crystal, method, remark, result
formation of CH2* and O* from adsorbed HCHO on (010)-oriented ScSi with Sc/Si surface termination (Miller indices for c < a < b), harmonic transition-state theory on optB88-vdW//rev-vdW-DF2, the same calculation in rev-vdW-DF2 missed its lab check on barriers, "log10 k_fwd (s⁻¹) at 200 °C 2.1; log10 k_fwd (s⁻¹) at 300 °C 4.1; log10 k_fwd (s⁻¹) at 400 °C 5.5; log10 γ at 300 °C, γ = reaction probability per gas-surface collision 0.0"
gas-phase dissociative ionization e⁻ + GaH2(NMe2) → GaH(NMe2) + H⁺ + 2 e⁻, ωB97M-V//ωB97X-D3(BJ), not checked against measurements, thermochemical threshold at 0 K 16.94 eV